Computed values

compound, system, theory, remark, result
Ta at the fcc Cu Σ17(410)[001] symmetric tilt grain boundary, one solute atom per 0.79 nm², r2SCAN, only its sign was checked against measurements, "change in ideal work of separation per segregant atom, Rice-Wang thermodynamic model, segregant at its most favourable site on either fracture surface (negative if embrittling) 0.68 eV; W_sep(segregated) − W_sep(clean), solute at the lowest-energy site on either fracture surface 0.14 J m⁻²"
Sc at the Σ11 (332) symmetric tilt grain boundary about [1-10] in bcc Mo, one solute atom per 0.93 nm², r2SCAN, only its sign was checked against measurements, "solute-induced change in the work of separation per solute atom in the Rice-Wang model, solute staying where cleavage leaves it (negative = embrittling) -0.38 eV; change in work of separation per unit area (solute left in its as-cleaved position) -0.07 J m⁻²"